Computed values

DFT (PBEsol) gives monoclinic BiO₂ (C2/c, no. 15) a lowest optical-branch frequency at the BZ center (negative for an imaginary mode) of 51.53 cm-1. HSE06 hybrid DFT gives trigonal ordered AlP₀.₅As₀.₅ (P3m1, no. 156) (lattice parameters set to Ga₂PAs values) a lowest optical-branch frequency at the BZ center (negative for an imaginary mode) of 50.54 cm-1. r2SCAN+D3(BJ) predicts that triclinic SeAt (P-1, no. 2) has a lowest optical-branch frequency at the BZ center (negative for an imaginary mode) of 42.91 cm-1. PET-OMat-S (machine-learned potential) predicts that hexagonal AgBaSi (P6₃/mmc, no. 194) has a lowest optical-branch frequency at the BZ center (negative for an imaginary mode) of 53.69 cm-1.